Computed values

- Li2La3In4 [C2/m]: r2SCAN meta-GGA In 5p orbital occupancy per atom 2.2, band center ε_5p − E_F of occupied In states -1.68 eV
- Rb2KZn2F7 [I4/mmm]: r2SCAN meta-GGA Rb 4p orbital occupancy per atom 6.0, VBM-referenced center of mass of the occupied Rb 4p partial DOS -8.22 eV, K 3p orbital occupancy per atom 6.0, VBM-referenced center of mass of the occupied K 3p partial DOS -10.58 eV, Zn 3d orbital occupancy per atom 10, VBM-referenced center of mass of the occupied Zn 3d partial DOS -3.20 eV
- YAu2Si [Cmcm]: r2SCAN meta-GGA Y 4d orbital occupancy per atom 2.2, band center ε_4d − E_F of occupied Y states -2.99 eV, Au 5d orbital occupancy per atom 9.6, band center ε_5d − E_F of occupied Au states -5.26 eV, Si 3p orbital occupancy per atom 3.3, band center ε_3p − E_F of occupied Si states -3.68 eV
- Zr2AuZn3 [Fmmm]: r2SCAN meta-GGA Zr 4d orbital occupancy per atom 3.5, band center ε_4d − E_F of occupied Zr states -2.03 eV, Au 5d orbital occupancy per atom 9.6, band center ε_5d − E_F of occupied Au states -5.24 eV, Zn 3d orbital occupancy per atom 9.9, band center ε_3d − E_F of occupied Zn states -7.37 eV